Computed values

formula; symmetry; case; functional; result
CsAgIn2Te4; P3121; -; DFT-HSE06; calculated band gap Eg 0.94 eV
Tl2SnTeS2; Pnma; -; r2SCAN+rVV10; bulk elastic modulus 21 GPa
CuAu-ordered Ga2AsP; P-4m2; -; DFT-HSE06; lattice thermal conductivity along the most conductive direction at 300 K from the Boltzmann transport equation with HSE06 48.52 W/m-K
wurtzite-derived Mg2SbN3; Cmc21; -; DFT-r2SCAN; net magnetic moment μ 0.00 Bohr magnetons per atom
BeB6C; C2/m; -; DFT-r2SCAN; "ρ_calc 2.53 g/cc; decomposition energy (negative if stable) -39 meV/atom; atomization energy per atom 6.26 eV atom⁻¹"
SiAs4S8; I-4; -; r2SCAN+rVV10; net magnetic moment μ 0.00 Bohr magnetons per atom
Ag4Cl; Cmcm; (010) surface; r2SCAN+rVV10; work function Φ 5.94 eV
CsHgSbTe3; Cc; -; DFT-r2SCAN; net magnetic moment μ 0.00 Bohr magnetons per atom